Computed values

According to DFT-r2SCAN, a Zr-on-Ta substitution in D022 TaAl3 (I4/mmm) (1 in 9) has a substitution energy E_sub of -0.44 eV.
At the MACE-MPA-0 (machine-learned potential) level, a Bi-on-vanadium substitution in CV2 (P-3m1) (1 in 18) shows a substitution energy E_sub of 4.73 eV.
According to DFT-HSE06, a Pb-on-Sc substitution (site 2 of 3) in Sc5GaN6 (C2/m) (1 in 15) (remark: doubtful: it includes the strain energy of another functional's geometry) has a substitution energy E_sub of 8.23 eV.
At the DFT-HSE06 level, a Bi-on-Ag substitution in Pd2AgTe4 (Fd-3m) (1 in 8) (remark: doubtful: it includes the strain energy of another functional's geometry) shows a substitution energy E_sub of 0.50 eV.
According to r²SCAN+SOC, Ge substituting for Si in Ti2RhSi2 (P4/mbm) (1 in 12) (remark: doubtful: it includes the strain energy of another functional's geometry) has a substitution energy E_sub of 0.56 eV.
According to PET-OMat-S (machine-learned potential), a Sn-on-In substitution (12-fold site) in YbCoIn5 (P4/mmm) (1 in 20) has a substitution energy E_sub of -0.04 eV.
At the HSE06+D3(BJ) level, an I-on-Se substitution (site 2 of 3) in TaWSSe3 (P-3m1) (1 in 18) shows a substitution energy E_sub of 0.08 eV.
At the DFT-PBEsol level, a Cu-on-Zn substitution in BaIrZnIn (R3m) (1 in 8) shows a substitution energy E_sub of 0.55 eV.
At the DFT-r2SCAN level, Si substituting for N (next to 4 Al) in Ga2Al3N4P (I-4m2) (1 in 20) shows a substitution energy E_sub of 6.90 eV.
According to r²SCAN+rVV10, As substituting for Se (site 4 of 4) in Ga3Se2S (P3m1) (1 in 12) has a substitution energy E_sub of 1.74 eV.
At the PET-OMat-S (machine-learned potential) level, a Co-on-Si substitution (site 3 of 4) in GeSi3 (P-4m2) (1 in 24) shows a substitution energy E_sub of 1.80 eV.
According to PET-OMAD-S (machine-learned potential), a Sn-on-Zn substitution in MgZnO2 (P3m1) (1 in 9) has a substitution energy E_sub of 1.72 eV.